r2SCAN ΔSCF on r2SCAN+rVV10 geometries gives a surface Hf atom (bonded to 6 O, and to S of the adsorbate; 3.3 Å below the adsorbate-free surface's top heavy atom) beside intact adsorbed MeSH on amorphous HfO₂ with 6.7 OH groups/nm² (at a coverage of 0.84/nm²) (remark: its lab check passed, but had no case like this; one small patch, and a learned potential made the glass; its calibration, in a metal, may not carry over; less sure for a transition metal in a compound) a core-level Hf 4f7/2 binding energy (from the vacuum level of the adsorbate-free surface, calibrated to one measured line) of 20.73 eV.